DFT results

## Ag2GeMoN4 (space group I-4)
DFT (r2SCAN) results
average volume per atom: 13.7 Å3/atom

## BaCu2O3 (space group Cmmm)
DFT (r2SCAN) results
lattice parameter a: 3.986 Å
lattice parameter b: 11.52 Å
unit cell dimension c: 3.899 Å
ρ: 5.794 g/cm^3
average nearest-neighbor distance ⟨d_NN⟩: 2.025 Å
Ba–neighbour distance averaged over the 8 closest atoms: 2.792 Å